Simulation summary

| compound | symmetry | case | theory | remark | conductance per unit width in the ballistic limit (Fermi energy shifted by -0.2 eV) [G₀/nm] | conductance per unit width in the ballistic limit (Fermi energy shifted by -0.1 eV) [G₀/nm] | conductance per unit width in the ballistic limit (Fermi energy shifted by +0.1 eV) [G₀/nm] | conductance per unit width in the ballistic limit (Fermi energy shifted by +0.2 eV) [G₀/nm] |
|---|---|---|---|---|---|---|---|---|
| TaC | Fm-3m, No. 225 | freestanding 0.45 nm (100) film, 2 atomic layers, 300 K, current along [011] | PBEsol on rescaled r2SCAN geometries | not checked against measurements | 5.84 | 5.93 | 6.52 | 6.66 |